First-principles data

We ran r2SCAN+rVV10 with PBEsol's Born charges and ε∞ on perovskite-type CaZrO$_{3}$ ((110) film, 0% epitaxial strain, P$\bar{1}$ phase, pseudocubic a ≤ b, monodomain, at constant strain and T = 0 K) (remark: not checked against measurements) and found that its permittivity between fields of ±1 MV/cm (normal to the film) is 44.1, its polarization induced by 1 MV/cm (normal to the film) is 3.81 μC/cm² and its energy density stored at 1 MV/cm (normal to the film) is 1.90 J/cm³.